First-principles data

| compound | case | method | remark | result |
|---|---|---|---|---|
| adsorbate-free cubic-phase TaN(100) with structural distortion | C atom (bonded to 3 H and Pt; C-Pt 2.03 Å) of intact adsorbed Pt(MeCp)Me3, at a coverage of 0.65/nm² | r2SCAN+rVV10 | the thin slab distorts; the surface is metastable, as it has a lower form; partly dissociated, with a bond stretched by over 18% | bonded C–H distance 1.10 Å; vertical distance above the highest heavy atom of the adsorbate-free surface 2.0 Å |
| p(2×1)-O/W(110) (0.5 ML, threefold hollow) | C atom (in C2H5S; bonded to 2 H, C and S) of reacted EtSH (split into C2H5S (on W) and H (on W)), at a coverage of 0.88/nm² | r2SCAN+rVV10 | other products may be lower | bonded C–H distance 1.09 Å; length of the C–C bond 1.51 Å; bonded C–S distance 1.86 Å; vertical distance above the highest heavy atom of the adsorbate-free surface 2.4 Å |
| a-Al2O3 (7.2 OH/nm²) | C atom (bonded to 3 H and C; one of 3 alike) of intact adsorbed (3-aminopropyl)triethoxysilane, at a coverage of 0.45/nm² | r2SCAN+rVV10 | one small patch, and a learned potential made the glass; the surface is metastable, as it has a lower form | bonded C–H distance 1.09 Å; length of the C–C bond 1.51 Å; vertical distance above the highest heavy atom of the adsorbate-free surface 2.4 Å |
| pristine (001) facet of m-HfO2 | C atom (bonded to 3 H and Si; one of 3 alike) of intact adsorbed SiMe3Cl, at a coverage of 0.95/nm² | r2SCAN+rVV10 | the surface is metastable, as it has a lower form; at best metastable, as a reacted form is lower; a bond of the surface opens | bonded C–H distance 1.09 Å; bonded C–Si distance 1.85 Å; vertical distance above the highest heavy atom of the adsorbate-free surface 3.3 Å |
| Ru(0001), with a full layer of H in fcc hollows | C atom (in a molecule with no bond to the surface; bonded to 2 H and 2 C; one of 4 alike) of intact adsorbed HexSH, coverage 0.99 per nm² | r2SCAN+rVV10 | - | bonded C–H distance 1.10 Å; length of the C–C bond 1.52 Å; vertical distance above the highest heavy atom of the adsorbate-free surface 4.1 Å |
| siloxane-terminated α-quartz SiO2(0001) surface | C atom (in C3H8N; bonded to 3 H and C) of the adsorbed product of the step Hf(NEtMe)4 → Hf(NEtMe)3* + NEtMe*, at a coverage of 0.70/nm² | r2SCAN+rVV10 | the product may have lower forms | bonded C–H distance 1.09 Å; length of the C–C bond 1.52 Å; vertical distance above the highest heavy atom of the adsorbate-free surface 2.7 Å |